Simulation summary

[MACE-MPA-0 (machine-learned potential)] tetragonal Ca2SrZr2O7 in I4/mmm, no. 139: minimum optical phonon frequency ω_min at the Γ point (imaginary modes negative) = -126.0 cm⁻¹
[BEEF-vdW] cubic ZrIrCoAl in F-43m, no. 216, ε_biax = +2.4% in the (001) plane: minimum optical phonon frequency ω_min at the Γ point (imaginary modes negative) = 147.7 cm⁻¹
[r²SCAN+D3(BJ)-ATM] tetragonal NaBaSeF in P4/nmm, no. 129: minimum optical phonon frequency ω_min at the Γ point (imaginary modes negative) = 66.39 cm⁻¹, average high-frequency dielectric constant = 3.732, directionally averaged long-wavelength refractive index = 1.932
[GGA-PBEsol] trigonal Fe3Al2Sn in P-3m1, no. 164: minimum optical phonon frequency ω_min at the Γ point (imaginary modes negative) = 158.5 cm⁻¹
[r2SCAN meta-GGA] monoclinic MgGeP2O8 in C2/m, no. 12, [001] axis strained uniaxially by +1%: minimum optical phonon frequency ω_min at the Γ point (imaginary modes negative) = 147.9 cm⁻¹, average high-frequency dielectric constant = 2.896, directionally averaged long-wavelength refractive index = 1.702
[PET-OMat-S (machine-learned potential)] tetragonal NaInTe2 in I-42d, no. 122: minimum optical phonon frequency ω_min at the Γ point (imaginary modes negative) = 31.35 cm⁻¹
[HSEsol] tetragonal CdSnS2 in P4/mmm, no. 123: minimum optical phonon frequency ω_min at the Γ point (imaginary modes negative) = 41.34 cm⁻¹
[DFT-LDA] tetragonal ordered Hg0.75Zn0.25Te in I-42m, no. 121: minimum optical phonon frequency ω_min at the Γ point (imaginary modes negative) = 23.67 cm⁻¹
[GGA-PBEsol] TiMoGe2Si2 in Amm2, -1% uniaxial strain along [001]: minimum optical phonon frequency ω_min at the Γ point (imaginary modes negative) = 134.9 cm⁻¹
[r2SCAN meta-GGA] cubic Ca4Au4BiSb3 in P-43m, no. 215, cell parameters taken from Sr4Au4BiSb3: minimum optical phonon frequency ω_min at the Γ point (imaginary modes negative) = 34.00 cm⁻¹
[GGA-PBEsol] hexagonal ScPt2Al3 in P6/mmm, no. 191, cell parameters taken from YPt2Al3: minimum optical phonon frequency ω_min at the Γ point (imaginary modes negative) = 17.79 cm⁻¹
[PET-OMat-S (machine-learned potential)] RuCo2Ag in P3m1, at 6 GPa: minimum optical phonon frequency ω_min at the Γ point (imaginary modes negative) = 68.19 cm⁻¹
[r2SCAN meta-GGA] monoclinic BaSbO3 in C2/m, no. 12: minimum optical phonon frequency ω_min at the Γ point (imaginary modes negative) = 18.77 cm⁻¹
[PET-OMAD-S (machine-learned potential)] tetragonal Ta3Tl in P4/mmm, no. 123: minimum optical phonon frequency ω_min at the Γ point (imaginary modes negative) = 111.1 cm⁻¹
[GGA-PBEsol] InAl3PSb3 in R3m, -3% uniaxial strain along [11-20]: minimum optical phonon frequency ω_min at the Γ point (imaginary modes negative) = 37.35 cm⁻¹
[GGA-PBEsol] Mg2IrPtCu4 in I4/mmm: minimum optical phonon frequency ω_min at the Γ point (imaginary modes negative) = 65.12 cm⁻¹
[GGA-PBEsol] cubic TaAlCo4 in F-43m, no. 216: minimum optical phonon frequency ω_min at the Γ point (imaginary modes negative) = 26.94 cm⁻¹
[MACE-MPA-0 (machine-learned potential)] rhombohedral GaAl4P3As2 in R3m, no. 160: minimum optical phonon frequency ω_min at the Γ point (imaginary modes negative) = 56.01 cm⁻¹
[r2SCAN meta-GGA] B1 KF, ε_biax = +1.6% in the (111) plane: minimum optical phonon frequency ω_min at the Γ point (imaginary modes negative) = 187.1 cm⁻¹
[GGA-PBEsol] tetragonal TaNi in P4/nmm, no. 129, ε_biax = -0.75% in the (001) plane: minimum optical phonon frequency ω_min at the Γ point (imaginary modes negative) = 141.4 cm⁻¹
[GGA-PBEsol] In2Ga3PAs4 in R3m: minimum optical phonon frequency ω_min at the Γ point (imaginary modes negative) = 35.43 cm⁻¹
[r2SCAN meta-GGA] rhombohedral NaSbSe2 in R-3m, no. 166: minimum optical phonon frequency ω_min at the Γ point (imaginary modes negative) = 48.15 cm⁻¹
[r²SCAN+D3(BJ)] S in Cmcm: minimum optical phonon frequency ω_min at the Γ point (imaginary modes negative) = 62.47 cm⁻¹
[r2SCAN meta-GGA] TaNb2Au6 in R-3m, at 8 GPa: minimum optical phonon frequency ω_min at the Γ point (imaginary modes negative) = 54.14 cm⁻¹